formula; symmetry; case; method; remark; result
ZrTiSi4; Amm2; neutral Si vacancy (site 2 of 4), 30-atom cell; rev-vdW-DF2; -; density of states within about 0.4 eV of the Fermi energy 0.301 states/eV per atom
ScZr3N; Cmcm; -; rev-vdW-DF2; doubtful: the average over energy may be far from the value at the Fermi level itself, and can even change the other way; density of states within about 0.4 eV of the Fermi energy 0.718 states/eV per atom
ordered Si0.5Ge0.375Sn0.125; P3m1; neutral point defect Ge_i, 32-atom cell; DFT (PBEsol); -; density of states within about 0.4 eV of the Fermi energy 0.158 states/eV per atom
TiNbN2; Pmm2; -; DFT (PBE); -; "density of states within about 0.4 eV of the Fermi energy 0.573 states/eV per atom; shear modulus (VRH average) 172.3 GPa; Young's modulus (Voigt–Reuss–Hill average) 428.5 GPa; VRH Poisson's ratio 0.243"
vulcanite CuTe; -; -; r2SCAN+D3(BJ); -; density of states within about 0.4 eV of the Fermi energy 0.376 states/eV per atom
Zr2CN; R-3m; point defect B_C, 25% B; DFT (PBEsol); -; density of states within about 0.4 eV of the Fermi energy 0.252 states/eV per atom
ZrTiS2Se2; P-3m1; -; DFT-LDA; -; density of states within about 0.4 eV of the Fermi energy 0.208 states/eV per atom
YCoGa5; P4/mmm; Ni substituting for Co, 1 in 4; DFT (PBE); -; density of states within about 0.4 eV of the Fermi energy 0.367 states/eV per atom
NbWAlC; P-6m2; point defect B_C, 1 in 8; DFT (PBE); -; density of states within about 0.4 eV of the Fermi energy 0.433 states/eV per atom
CoNi3Si8; Pmmm; neutral point defect V_Ni (site 2 of 2), 24-atom cell; DFT-LDA; -; density of states within about 0.4 eV of the Fermi energy 0.257 states/eV per atom
CoAl; P-3m1; point defect Sn_Al (next to 9 Al and 3 Co), 16.7% Sn; DFT-LDA; -; "density of states within about 0.4 eV of the Fermi energy 0.892 states/eV per atom; spin polarization near EF -52.56 %; total magnetization of the cell 8.872 Bohr magnetons; maximum site-projected spin moment 1.876 Bohr magnetons"
CaBe2Ge2; P4/nmm; neutral point defect V_Ca, 30-atom cell; DFT (PBE); -; density of states within about 0.4 eV of the Fermi energy 0.201 states/eV per atom
LaNdH6; R-3m; point defect Ba_Nd, 1 in 4; DFT (PBE); -; "density of states within about 0.4 eV of the Fermi energy 0.229 states/eV per atom; spin polarization near EF 81.02 %; total magnetization of the cell 9.068 Bohr magnetons; maximum site-projected spin moment 2.890 Bohr magnetons"
MgMnN2; I-42d; point defect Li_Mg, 25% Li; DFT (PBEsol); doubtful; density of states within about 0.4 eV of the Fermi energy 0.575 states/eV per atom
NbSe2; P63/mmc; -; rev-vdW-DF2; -; density of states within about 0.4 eV of the Fermi energy 0.597 states/eV per atom
Hf2AuCuSi4; P-4m2; -; AM05; doubtful; density of states within about 0.4 eV of the Fermi energy 0.352 states/eV per atom